Simulation summary

r2SCAN+rVV10 predicts that trigonal LiHgUCl6 [#149] has an average volume per atom of 32.7 Å3/atom. r²SCAN gives rhombohedral Na4CdU3N8 [#166] a d_NN(U–N) of 2.17 Å, a d_NN(Cd–N) of 2.45 Å and a d_NN(Na–N) of 2.49 Å.